DFT results

DFT-r2SCAN gives Sr3CaSO3 in Pm-3m, No. 221 (remark: doubtful: the cell and its end members may not have kept one structure) a mixing energy relative to Sr3CaO4 and Sr3CaS4 in the Pm-3m structure of 284.0 meV/atom.